Simulation summary

TaNb14Pd (space group Cmmm) by r²SCAN => states at Fermi level with spin-orbit coupling 1.07 per eV per atom
K2Pa2PuTe6 (space group C2/m) by r2SCAN+rVV10 => states at Fermi level with spin-orbit coupling 0.63 per eV per atom